| crystal | space group | case | theory | remark | result |
|---|---|---|---|---|---|
| amorphous HfO$_2$ with 6.7 OH groups/nm² | - | F atom (bonded to S; F-S 1.57 Å; one of 2 alike) of intact adsorbed SF4, coverage 0.84 per nm² | r2SCAN ΔSCF on r2SCAN+rVV10 geometries | its lab check passed, but had no case like this; one small patch, and a learned potential made the glass; less sure, as electrons probably drifted into a level that the hole pulls down | F 1s core ionization energy (relative to the vacuum level of the surface with no adsorbate, calibrated using one experimental peak) 692.96 eV |
| bare TiN (100) substrate | - | I atom (in H2ISi; bonded to Si, and to Ti of the surface) of the adsorbed product of the step SiH2I2 → SiH2I* + I*, coverage 0.86 per nm² | PBEsol ΔSCF on r2SCAN+rVV10 geometries | not checked against measurements; the program warned about the relaxation's electronic state; the product may have lower forms | I 3d5/2 BE shift (after adding the work function of the surface without adsorbates, reference: I attached to Si in SiH$_2$I$_2$ vapor) -3.58 eV |
| rutile TiO2 | P42/mnm | Ru on Ti's site, charge +1, spin 3/2, about D2h symmetry, nucleus: Ti with 6 O at 1.93 to 2.02 Å, 3.59 Å from the atom with the most spin, mean of 4 alike | r2SCAN on HSE06 geometries | - | spin density integrated over the atom's Voronoi cell 0.008 electrons |
| hydrolytic splitting of the Ge–Ge bond of the Ge model cluster Ge(GeH$_3$)$_3$-GeH$_3$ in water with the help of H$_3$PO$_4$ | - | 3 further explicit waters, etchant at 1 mol/L, direct path with no adduct | ωB97M-V/SMD//B3LYP-D4 | this method missed its lab check; ωB97M-V's barriers for Ge and SiGe are far above those from measured etch rates | effective activation Gibbs energy at 25 °C (maximum rise above the lowest preceding minimum, reactants included) 176.7 kJ mol⁻¹; log10 of the Eyring rate constant per bond (s⁻¹) at 25 °C and 1 M etchant -18.2; log10 k$_{Eyring}$ (second order, per bond, k in L mol⁻¹ s⁻¹, dilute limit, 25 °C) -18.2 |
| a-InZnO (In:Zn = 1:5) | - | O atom (bonded to 2 In and 2 Zn; 2.85 Å from the defect) at an O vacancy holding one H (charge +1; as H on metal; the missing O was bonded to 4 Zn; nearest metals Zn at 1.9 Å, Zn at 2.0 Å, Zn at 2.0 Å, Zn at 2.6 Å and In at 3.0 Å) | HSE06 on r2SCAN geometries | such values missed their lab check; a learned potential made the glass | nuclear quadrupole coupling constant C_Q of ¹⁷O 2.57 MHz |
| N diffusion along the Ir(111)/O-terminated α-quartz SiO$_2$(0001) coincidence interface | - | matched at 13:4 surface cells, rotated by 13.9°, SiO2 strained by -0.4% and -0.4% | DFT (r2SCAN) | this method missed its lab check; an idealized interface; some host atoms leave their sites in the lowest form | nitrogen interstitial migration energy in the [-101] direction 1.74 eV; nitrogen interstitial migration energy in the [1-21] direction 1.74 eV |
| Mo(110) (clean) | - | band of the C-H stretch of CH bonded to two C and two Mo (4 modes per cell) at the reacting site before the step C5H5* + H* → CpH (earlier: CpH dissociates at a bond to H), 1.1 nm² cell | DFT-PBEsol | such values missed their lab check in r2SCAN+rVV10 | mean harmonic wavenumber weighted by IR intensity 3047 cm⁻¹ |
| hexagonal BN | - | defect pair of a N vacancy and a substitutional C impurity at the N site, at the measured lattice, charge +1, spin 1/2, about Cs symmetry, nucleus: B with 1 N at 1.41 Å and 1 C at 1.51 Å, 1.51 Å from the atom with the most spin | PBEsol on HSE06 geometries | - | ¹¹B Fermi contact term A$_{iso}$ -16.0 MHz; b(¹¹B) (A∥ = a + 2b) -2.68 MHz; ¹¹B nuclear quadrupole coupling eQV_zz/h -3.75 MHz; spin density integrated over the atom's Voronoi cell 0.060 electrons |
| Si$_{0.5}$Ge$_{0.5}$(100) in which the dimer Si carries OH and the dimer Ge carries H, alternating sides along the row | - | band of the symmetric C-H stretch of CH3 bonded to Si (3 modes per cell) at the reacting site after the step O-H* + SiMe3(NMe2) → O-SiMe3* + HNMe2, 1.2 nm² cell | DFT-PBEsol | one random arrangement of the alloy; the product may have lower forms | average length of the stretching bonds 1.105 Å |
| a free-standing (10-11) film of 6 cation layers cut from hexagonal (P-3m1) La2O3 | - | indexed on a 3.9 × 3.9 × 6.1 Å cell, 2×1 cell, with 3 HF taken up on each face per 55 Å² cell | r2SCAN+rVV10 | not checked against measurements | out-of-plane distance between metal-ion layers 1 and 2, numbered from each free surface and averaged over the two 3.120 Å; out-of-plane distance between metal-ion layers 2 and 3, numbered from each free surface and averaged over the two 2.901 Å; out-of-plane distance between metal-ion layers 3 and 4, numbered from each free surface and averaged over the two 3.000 Å |
| interstitial H in amorphous In-Ge oxide (In:Ge = 5:1) | - | mean over samples | HISS | a learned potential made the glass; not checked against measurements | depth of the (+1/-1) level below the conduction band edge with each charge state at its most stable site and only the hydride counted at -1 -0.84 eV |
| a-Ga$_2$O$_3$ | - | O atom (bonded to 3 Ga; 3.51 Å from the defect) at an O vacancy with one H 2.1 Å away (charge -1; as H on metal; the missing O was bonded to 3 Ga; the metals nearest to the vacant site are Ga at 1.4 Å, Ga at 1.6 Å, Ga at 2.2 Å, Ga at 3.2 Å and Ga at 3.6 Å) | LAK on r2SCAN geometries | such values missed their lab check; a learned potential made the glass; metals trap two of the electrons | nuclear quadrupole coupling constant C_Q of ¹⁷O 4.48 MHz |